Computed values

compound, space group, theory, result
B2 YMg (100), Pm-3m, r2SCAN, surface formation energy 1.0 J/m2
ordered Cs0.5Rb0.5H, Fm-3m, r²SCAN+rVV10, cell volume per atom 25 Å³/atom
B2 LuPd, -, PBE, enthalpy of formation -0.9 eV atom⁻¹
Ge-doped Si(001) in I ambient (Δμ_I = −0.45 eV), -, r²SCAN, excess surface free energy per unit area 0.803 J/m2; chemical potential at which the surface clears -1.11 eV; average surface stress -0.534 N/m; distance to the nearest phase boundary 0.54 eV; E_seg -0.0345 eV